Computed values

Within HSE06 at r2SCAN's lattice, the (F_i + C_i) complex in Si (q = -1, point group Cs) (remark: further local modes may be missing) is found to have an average distance between the defect C and its 3 neighbouring Si atoms in a supercell of 64 lattice sites sampled at a single k-point of 1.787 Å and a d(F–Si) at the defect (64-atom host supercell, 1 k-point) of 1.660 Å.